Calculated properties

crystal & case & method & result \\
\hline
third transition state in the aqueous cleavage of the Si-H bond of SiH(GeH3)2-H (a cluster model of SiGe) by water (helped by NH3) & 3 further explicit waters, etchant at 1 mol/L, associative path; at this point: H transfer & ωB97M-V/SMD//B3LYP-D4 & intrinsic atomic orbital charge on the central Si 0.77 e; intrinsic atomic orbital charge on the leaving H -0.44 e \\
third transition state in the aqueous oxidation of the Si-Ge bond of Si(OH)3-GeH3 (a cluster model of SiGe) by H2O2 with F⁻ & 3 further explicit waters, etchant at 1 mol/L, its parts already together, multistep oxidation; at this point: Ge-O forms, O-O breaks and H transfer & ωB97M-V/SMD//B3LYP-D4 & intrinsic atomic orbital charge on the central Si 1.99 e; intrinsic atomic orbital charge on the leaving Ge -0.32 e \\
second intermediate in the aqueous cleavage of the Si-Si bond of SiH2-Si on an edge of a ten-atom cage cut from silicon and capped with H, as on a (100) face (a cluster model of silicon) by OH⁻ with N(CH3)4⁺ & 3 further explicit waters, etchant at 1 mol/L, its parts already together, associative path; at this point: with the bond broken and a new group on the center & ωB97M-V/SMD//B3LYP-D4 & intrinsic atomic orbital charge on the central Si 0.86 e; intrinsic atomic orbital charge on the leaving Si -0.40 e; Si-O Wiberg bond order (new bond) 0.74 \\
second intermediate in the aqueous cleavage of the Si-H bond of Si(SiH3)2(OH)-H (a cluster model of silicon) by water (helped by NH3) & 3 further explicit waters, etchant at 1 mol/L, associative path; at this point: with the bond broken and a new group on the center & ωB97M-V/SMD//B3LYP-D4 & intrinsic atomic orbital charge on the central Si 1.05 e; intrinsic atomic orbital charge on the leaving H -0.55 e \\
fifth transition state in the aqueous cleavage of the Si-Si bond of SiF3-SiF3 (a cluster model of silicon) by F⁻ & 3 further explicit waters, etchant at 1 mol/L, associative path; at this point: Si-O forms and 2 H transfers & ωB97M-V/SMD//B3LYP-D4 & intrinsic atomic orbital charge on the central Si 2.08 e; intrinsic atomic orbital charge on the leaving Si 1.10 e \\
the second intermediate in the aqueous cleavage of the Si-Ge bond of Si(GeH3)(SiH3)(OH)-GeH3 (a cluster model of SiGe) by OH⁻ & 3 further explicit waters, etchant at 1 mol/L, associative path; at this point: with the bond broken and a new group on the center & ωB97M-V/SMD//B3LYP-D4 & intrinsic atomic orbital charge on the central Si 1.08 e; intrinsic atomic orbital charge on the leaving Ge -0.36 e \\